First-principles data

Formula & Space group & Theory & Result \\
\hline
CaMg$_{8}$Pd$_{4}$ & No. 139 & r2SCAN & average QTAIM atomic volume of Ca 15.4 Å^3; average QTAIM atomic volume of Mg 9.0 Å^3; average QTAIM atomic volume of Pd 40.4 Å^3 \\
La$_{4}$Sb$_{2}$N & No. 139 & r2SCAN+rVV10 & average QTAIM atomic volume of La 24.8 Å^3; average QTAIM atomic volume of Sb 45.5 Å^3; average QTAIM atomic volume of N 14.8 Å^3 \\
C$_{10}$H$_{7}$ClN$_{4}$ & No. 2 & r2SCAN+rVV10 & average QTAIM atomic volume of C 9.4 Å^3; average QTAIM atomic volume of H 6.8 Å^3; average QTAIM atomic volume of N 14.4 Å^3; average QTAIM atomic volume of Cl 31.0 Å^3 \\
Ba$_{2}$Cu$_{2}$Cd$_{2}$S$_{5}$ & No. 12 & r2SCAN & average QTAIM atomic volume of Ba 25.8 Å^3; average QTAIM atomic volume of Cu 15.4 Å^3; average QTAIM atomic volume of Cd 18.6 Å^3; average QTAIM atomic volume of S 27.0 Å^3 \\
TmTl & No. 221 & r2SCAN & average QTAIM atomic volume of Tm 18.5 Å^3; average QTAIM atomic volume of Tl 33.3 Å^3 \\
MgW$_{4}$O$_{12}$ & No. 111 & r2SCAN+U & average QTAIM atomic volume of Mg 5.6 Å^3; average QTAIM atomic volume of W 9.0 Å^3; average QTAIM atomic volume of O 14.0 Å^3 \\
Ca$_{2}$BiH & No. 129 & r2SCAN & average QTAIM atomic volume of Ca 15.0 Å^3; average QTAIM atomic volume of Bi 53.8 Å^3; average QTAIM atomic volume of H 11.1 Å^3 \\
SrCa$_{2}$F & No. 227 & r2SCAN+rVV10 & average QTAIM atomic volume of Sr 32.5 Å^3; average QTAIM atomic volume of Ca 48.6 Å^3; average QTAIM atomic volume of F 15.8 Å^3 \\
CaPd$_{2}$Al & No. 166 & r2SCAN & average QTAIM atomic volume of Ca 14.2 Å^3; average QTAIM atomic volume of Pd 27.3 Å^3; average QTAIM atomic volume of Al 10.9 Å^3 \\
Tl$_{3}$La$_{2}$NdSe$_{6}$ & No. 12 & r2SCAN+rVV10 & average QTAIM atomic volume of Tl 31.8 Å^3; average QTAIM atomic volume of La 22.2 Å^3; average QTAIM atomic volume of Nd 20.2 Å^3; average QTAIM atomic volume of Se 35.8 Å^3 \\
Cd$_{2}$UO$_{5}$ & No. 15 & r2SCAN & average QTAIM atomic volume of Cd 15.5 Å^3; average QTAIM atomic volume of U 14.3 Å^3; average QTAIM atomic volume of O 14.3 Å^3 \\
monoclinic FeAsO$_{4}$ & No. 14 & r2SCAN+U & average QTAIM atomic volume of Fe 8.6 Å^3; average QTAIM atomic volume of As 7.3 Å^3; average QTAIM atomic volume of O 14.8 Å^3 \\
Ti$_{5}$Bi & No. 65 & r2SCAN & average QTAIM atomic volume of Ti 15.7 Å^3; average QTAIM atomic volume of Bi 31.1 Å^3 \\
La6Co2Sb & Immm & r2SCAN & average QTAIM atomic volume of La 29.2 Å^3; average QTAIM atomic volume of Co 22.8 Å^3; average QTAIM atomic volume of Sb 45.2 Å^3 \\
Tl$_{3}$Bi$_{2}$InSe$_{6}$ & No. 12 & r2SCAN+rVV10 & average QTAIM atomic volume of Tl 30.3 Å^3; average QTAIM atomic volume of Bi 23.9 Å^3; average QTAIM atomic volume of In 17.3 Å^3; average QTAIM atomic volume of Se 31.1 Å^3 \\
Mn13Fe3O32 & C2/m & r2SCAN+U & average QTAIM atomic volume of Mn 6.8 Å^3; average QTAIM atomic volume of Fe 6.8 Å^3; average QTAIM atomic volume of O 12.9 Å^3 \\